First-principles data

Calculations on Ta8Pt in I4/mmm, tetragonal with SevenNet-0 (machine-learned potential) yield a bulk modulus B of 213 GPa. With MACE-MPA-0 (machine-learned potential), we obtain for K2Cd in P6/mmm, hexagonal a softest optical mode frequency at q = 0 (negative if unstable) of -41.78 cm⁻¹.